DFT results

reaction Rh(EtCp)(chd)* → Rh(cyclo[CH2CHCHCHCHCH])(EtCp)* + H* on Rh(211) precovered with 7.3 CO per nm², 1.78 nm² cell, chd: 1,3-cyclohexadiene by harmonic transition-state theory on optB88-vdW//rev-vdW-DF2 (remark: the same calculation in rev-vdW-DF2 missed its lab check on clean surfaces' barriers; the barrier may be far too high, as the path may not begin at the reactant's lowest pose; the barrier may be too low, as DFT didn't follow the whole path; may be too fast, as any rise to the separated fragments isn't counted) -> log10 of the forward rate constant in s⁻¹ (200 °C) -5.0, log10 of the forward rate constant in s⁻¹ (300 °C) -1.8, log10 of the forward rate constant in s⁻¹ (400 °C) 0.4, log10 of the reaction probability per collision from the gas (300 °C, if the layer doesn't block it) 0.0
reaction ZrCl4* + SiCl3* → ZrCl3* + SiCl4* on ZrSi2(021) with Si termination (axis convention c < a < b) by harmonic transition-state theory on RPBE//rev-vdW-DF2 (remark: close to its periodic image, so may depend on the cell's size; a lower path, on which other bonds change too, may exist; further bonds break past the saddle) -> log10 of the forward rate constant in s⁻¹ (200 °C, per site at unit coverages) -5.6, log10 of the forward rate constant in s⁻¹ (300 °C, per site at unit coverages) -2.4, log10 of the forward rate constant in s⁻¹ (400 °C, per site at unit coverages) -0.2, log10 of the backward rate constant in s⁻¹ (300 °C, per site at unit coverages) -0.3
the reaction HCOOH* → HCO* + OH* on Mo(110) precovered with 1.7 (CH3)3CN per nm², 1.75 nm² cell by harmonic transition-state theory on rev-vdW-DF2 (remark: this method missed its lab check on clean surfaces' barriers) -> log10 of the forward rate constant in s⁻¹ (200 °C) 10.8, log10 of the forward rate constant in s⁻¹ (300 °C) 11.3, log10 of the forward rate constant in s⁻¹ (400 °C) 11.6, log10 of the backward rate constant in s⁻¹ (300 °C, per site at unit coverages) -3.0
CCHCHCHCHC* + O* → CCHCHCHCC* + OH* step on the (100) surface of Ir by harmonic transition-state theory on rev-vdW-DF2 (remark: this method missed its lab check on barriers) -> log10 of the forward rate constant in s⁻¹ (200 °C, per site at unit coverages) 0.6, log10 of the forward rate constant in s⁻¹ (300 °C, per site at unit coverages) 3.0, log10 of the forward rate constant in s⁻¹ (400 °C, per site at unit coverages) 4.6, log10 of the backward rate constant in s⁻¹ (300 °C, per site at unit coverages) -0.1
the reaction SiF2CH3* → CH3* + SiF2* on Mo/Si-terminated tetragonal MoSi2(110) by harmonic transition-state theory on r²SCAN+rVV10//rev-vdW-DF2 (remark: the same calculation in rev-vdW-DF2 missed its lab check on barriers) -> log10 of the forward rate constant in s⁻¹ (200 °C) 2.2, log10 of the forward rate constant in s⁻¹ (300 °C) 3.9, log10 of the forward rate constant in s⁻¹ (400 °C) 5.2, log10 of the backward rate constant in s⁻¹ (300 °C, per site at unit coverages) 8.9
reaction Ni(tmeda)(C2H5)Cl* → Ni(tmeda)Cl* + C2H5* on Al-terminated Ni2Al3(10-11), tmeda: tetramethylethylenediamine by harmonic transition-state theory on optB88-vdW//rev-vdW-DF2 (remark: the same calculation in rev-vdW-DF2 missed its lab check on barriers; a bond is so stretched that an adsorbate may be little more than its pieces; a pose with a barely broken bond is lower) -> log10 of the forward rate constant in s⁻¹ (200 °C) 9.6, log10 of the forward rate constant in s⁻¹ (300 °C) 10.2, log10 of the forward rate constant in s⁻¹ (400 °C) 10.6
the reaction Al(CH2CHCH2)(CH3)* → Al(CH3)* + CH2CHCH2* on Al-terminated NiAl(100) by harmonic transition-state theory on rev-vdW-DF2 (remark: this method missed its lab check on barriers) -> log10 of the forward rate constant in s⁻¹ (200 °C) 12.0, log10 of the forward rate constant in s⁻¹ (300 °C) 12.1, log10 of the forward rate constant in s⁻¹ (400 °C) 12.1, log10 of the backward rate constant in s⁻¹ (300 °C, per site at unit coverages) 2.5
reaction cyclo[CCCHCHCH]* → CCHCHCHC* on Al/Cu-terminated θ-CuAl2(101) by harmonic transition-state theory on r²SCAN+rVV10//rev-vdW-DF2 (remark: the same calculation in rev-vdW-DF2 missed its lab check on barriers) -> log10 of the forward rate constant in s⁻¹ (200 °C) -2.5, log10 of the forward rate constant in s⁻¹ (300 °C) 0.4, log10 of the forward rate constant in s⁻¹ (400 °C) 2.4, log10 of the backward rate constant in s⁻¹ (300 °C) 6.7
MoO2Cl2(ads) → MoO2Cl(ads) + Cl(ads) on Si-terminated Mo3Si(110), N(CH3)2-precovered at 3.7 nm⁻², simulation cell of 1.35 nm² in the surface plane by harmonic transition-state theory on rev-vdW-DF2 (remark: this method missed its lab check on clean surfaces' barriers; the layer rearranges into a higher form than its reference, and a lower one may exist; the search may have missed a lower arrangement of the layer; may be too fast, as any rise to the separated fragments isn't counted) -> log10 of the forward rate constant in s⁻¹ (200 °C) 6.3, log10 of the forward rate constant in s⁻¹ (300 °C) 7.5, log10 of the forward rate constant in s⁻¹ (400 °C) 8.3, log10 of the reaction probability per collision from the gas (300 °C, if the layer doesn't block it) 0.0
decomposition of adsorbed SiICH3 to adsorbed SiCH3 and adsorbed I on silicon-terminated HfSi(210) (indexed with b < c < a) by harmonic transition-state theory on RPBE//rev-vdW-DF2 -> log10 of the forward rate constant in s⁻¹ (200 °C) 10.4, log10 of the forward rate constant in s⁻¹ (300 °C) 10.8, log10 of the forward rate constant in s⁻¹ (400 °C) 11.1, log10 of the backward rate constant in s⁻¹ (300 °C, per site at unit coverages) 11.3
reaction Co(iPr-dad)2* → Co(CH3CH(CH3)NCHCNCH(CH3)CH3)(iPr-dad)* + H* on Co/Si-terminated CoSi(100) precovered with 1.9 N(CH3)2 per nm², 1.56 nm² cell, iPr-dad: 1,4-diisopropyl-1,4-diazabutadiene by harmonic transition-state theory on rev-vdW-DF2 (remark: this method missed its lab check on clean surfaces' barriers; may be too fast, as any rise to the separated fragments isn't counted) -> log10 of the forward rate constant in s⁻¹ (200 °C) 11.3, log10 of the forward rate constant in s⁻¹ (300 °C) 12.1, log10 of the forward rate constant in s⁻¹ (400 °C) 12.7
the reaction C2H4* → 2 CH2* on Si-terminated PtSi(011) (axes b < a < c) precovered with 15.8 Si per nm², 1.58 nm² cell by harmonic transition-state theory on RPBE//rev-vdW-DF2 (remark: the surface itself rearranges; the layer rearranges into a higher form than its reference, and a lower one may exist; the barrier may be too high, as the path starts above the reactants' lowest state; the search may have missed a lower arrangement of the layer) -> log10 of the forward rate constant in s⁻¹ (200 °C) -10.4, log10 of the forward rate constant in s⁻¹ (300 °C) -6.1, log10 of the forward rate constant in s⁻¹ (400 °C) -3.1